DFT results

reaction Ir(hfac)(CO)2* → Ir(hfac)(CO)* + CO* on Ir(211) precovered with 1.1 hfac per nm², 1.82 nm² cell, hfac: hexafluoroacetylacetonate
functional: harmonic transition-state theory on rev-vdW-DF2
remark: this method missed its lab check on clean surfaces' barriers; may be too fast, as any rise to the separated fragments isn't counted
log10 of the forward rate constant in s⁻¹ (200 °C): 12.6
log10 of the forward rate constant in s⁻¹ (300 °C): 12.6
log10 of the forward rate constant in s⁻¹ (400 °C): 12.6
log10 of the reaction probability per collision from the gas (300 °C, if the layer doesn't block it): 0.0

(101) face of alpha-cristobalite SiO2 carrying 4.9 hydroxyls per square nanometre as single silanols, Sc atom (in C10H10O3Sc; bonded to 6 C, and to 2 O of the surface) of the adsorbed product of the step O-Sc(C5H5)2* + O3 → O-Sc(C5H5)(C5H5O3)* (earlier: ScCp3 binds at O-H and loses Cp as CpH), areal coverage of 0.61 per square nanometer
functional: r2SCAN ΔSCF on r2SCAN+rVV10 geometries
remark: its lab check passed, but had no case like this; its calibration, in a metal, may not carry over; the product may have lower forms; less sure for a transition metal in a compound
core-level Sc 2p3/2 binding energy (from the vacuum level of the adsorbate-free surface, calibrated to one measured line): 405.81 eV